{"compound": "tetragonal CdS (cadmium sulphide)", "space_group": "P42/mnm, no. 136", "method": "HSE06", "a-axis length [Å]": 7.154, "unit-cell edge length c [Å]": 4.187, "crystal density [g/cm^3]": 4.478, "average nearest-neighbor distance [Å]": 2.520, "smallest interatomic separation [Å]": 2.520, "lab value": "CdS (wurtzite, zincblende): density 4.82 g/cm³ (300 K)"}
{"compound": "monoclinic CuGa4Rh3", "space_group": "C2/m, no. 12", "system": "point defect Co(Rh) (12-fold site), 1 in 12", "method": "r2SCAN", "a-axis length [Å]": 5.686, "unit-cell parameter b [Å]": 5.681, "unit-cell edge length c [Å]": 7.251, "mean dopant–neighbour distance over the 12 closest atoms [Å]": 2.643, "ΔV_atom/V_atom [%]": -0.984}
{"compound": "rock-salt HfC", "space_group": "Fm-3m", "system": "Sn substituting for Hf, 1 in 16", "method": "r2SCAN", "a-axis length [Å]": 4.642, "mean dopant–neighbour distance over the 6 closest atoms [Å]": 2.358, "ΔV_atom/V_atom [%]": 0.484}
{"compound": "tetragonal FeIr6Pt", "space_group": "P4/mmm, no. 123", "system": "point defect Ag(Ir) (next to 2 Fe, 8 Ir and 2 Pt), 1 in 24", "method": "r2SCAN", "a-axis length [Å]": 3.850, "unit-cell edge length c [Å]": 7.669, "mean dopant–neighbour distance over the 12 closest atoms [Å]": 2.757, "ΔV_atom/V_atom [%]": 0.522}
{"compound": "CrSeBr (chromium selenide bromide)", "system": "point defect S(Se) in a sheet, 1 in 12", "method": "HSE06", "a-axis length [Å]": 3.609, "unit-cell parameter b [Å]": 5.014, "thickness d from the bottommost to the topmost atom [Å]": 5.710, "mean dopant–neighbour distance over the 4 closest atoms [Å]": 2.441, "areal strain based on area per atom [%]": -0.644}
{"compound": "triclinic Cu7Pd3", "space_group": "P-1, no. 2", "method": "r2SCAN", "a-axis length [Å]": 3.736, "unit-cell parameter b [Å]": 5.193, "unit-cell edge length c [Å]": 6.906}
{"compound": "rhombohedral AlCl6Sc", "space_group": "R3, no. 146", "method": "r2SCAN+D3(BJ)", "a-axis length [Å]": 6.150, "unit-cell edge length c [Å]": 17.41, "crystal density [g/cm^3]": 2.486, "average nearest-neighbor distance [Å]": 2.346, "average interlayer spacing [Å]": 5.803}
{"compound": "WC-type tantalum nitride", "system": "point defect Y(Ta), 1 in 18", "method": "r2SCAN", "a-axis length [Å]": 2.956, "unit-cell edge length c [Å]": 2.891, "mean dopant–neighbour distance over the 6 closest atoms [Å]": 2.329, "ΔV_atom/V_atom [%]": 1.551}